At the r2SCAN level, a (010)-oriented surface of monoclinic Tl<sub>2</sub>Cu<sub>2</sub>ZrS<sub>4</sub> (space group C2/m, no. 12) (7.4-Å-thick slab) shows an ionisation energy of 5.17 eV.

At the r2SCAN+D4 level, a neutral sulfur-on-tellurium antisite (site 4 of 4) in a sheet of Ga<sub>6</sub>Te<sub>4</sub>SeS (60-atom supercell) (remark: doubtful) shows an ionisation energy of 5.59 eV.

According to HSE06, the (11-20) surface of AuCoS2 (space group P63/mmc) (8.3 Å film) has an ionisation energy of 6.20 eV.

At the r2SCAN level, a (010)-oriented surface of orthorhombic CsRbPdSe<sub>2</sub> (space group Imm2, no. 44) (15.2-Å-thick slab) shows an ionisation energy of 4.00 eV.

According to HSE06, the (001) surface of B-Ta2O5 (space group C2/c) (10.7 Å film) has an ionisation energy of 9.53 eV.

At the PBEsol level, a (11-20)-oriented surface of trigonal CsFeGaF<sub>6</sub> (space group P312, no. 149) (10.8-Å-thick slab) shows an ionisation energy of 3.95 eV.

At the HSE06 level, a (10-11)-oriented surface of trigonal CsNa<sub>2</sub>Bi (space group P-3m1, no. 164) (8.9-Å-thick slab) shows an ionisation energy of 2.86 eV.

According to PBEsol, a (100)-oriented surface of tetragonal CaZrV<sub>2</sub>O<sub>8</sub> (space group I-4m2, no. 119) (7.0-Å-thick slab) has an ionisation energy of 7.48 eV.

At the HISS level, the (010) surface of InAl3P4 (space group Cm) (5.9 Å film) shows an ionisation energy of 6.41 eV.

At the HISS level, a (001)-oriented surface of triclinic Y<sub>6</sub>NiBr<sub>10</sub> (space group P-1, no. 2) (8.3-Å-thick slab) shows an ionisation energy of 4.30 eV.

According to LDA, a (100)-oriented surface of tetragonal PoGa<sub>2</sub>Se<sub>4</sub> (space group I4/m, no. 87) (7.5-Å-thick slab) has an ionisation energy of 5.66 eV.

According to HSE06, a sheet of InGaCl6 has an ionisation energy of 9.02 eV.

At the HSE06 level, the (010) surface of Ba2GeO2Te2 (space group P21/m) (12.8 Å film) shows an ionisation energy of 5.49 eV.

At the HSE12s+SOC level, a two-dimensional (2D) nanosheet of orthorhombic CuAsSe<sub>2</sub> (space group Pnma, no. 62) (N = 2 layers) shows an ionisation energy of 5.06 eV.

According to PBEsol+D3(BJ), the (100) surface of Cs2SbOF5 (space group I4mm) (12.6 Å film) has an ionisation energy of 5.72 eV.

According to r2SCAN, a two-dimensional (2D) nanosheet of WSe<sub>2</sub> has an ionisation energy of 5.33 eV.

According to r2SCAN, a two-dimensional (2D) nanosheet of Pt<sub>2</sub>SSe<sub>3</sub> (remark: doubtful) has an ionisation energy of 6.19 eV.

At the r2SCAN level, a (110)-oriented surface of orthorhombic MgAg<sub>2</sub>TeSe<sub>4</sub> (space group Imma, no. 74) (5.6-Å-thick slab) shows an ionisation energy of 5.10 eV.

At the r2SCAN level, a (110)-oriented surface of tetragonal TaRuO<sub>4</sub> (space group I4<sub>1</sub>md, no. 109) (4.8-Å-thick slab) shows an ionisation energy of 6.24 eV.

According to HISS, a two-dimensional (2D) nanosheet of monoclinic Sr<sub>2</sub>CaI<sub>6</sub> (space group C2/m, no. 12) (1-layer slab) has an ionisation energy of 7.92 eV.

At the r2SCAN level, a sheet of PbSnS2 (space group P21/c) (3 layers) shows an ionisation energy of 4.54 eV.

At the mBEEF level, a two-dimensional (2D) nanosheet of orthorhombic CdSn<sub>2</sub>S<sub>3</sub> (space group Imm2, no. 44) (1-layer slab) shows an ionisation energy of 4.85 eV.

According to mBEEF, a (010)-oriented surface of monoclinic Sc<sub>2</sub>Se<sub>3</sub> (space group P2<sub>1</sub>/m, no. 11) (9.5-Å-thick slab) has an ionisation energy of 6.10 eV.

According to PBEsol+D3(BJ), the (001) surface of CsAuTe (space group Pmma) (21.8 Å film) has an ionisation energy of 3.05 eV.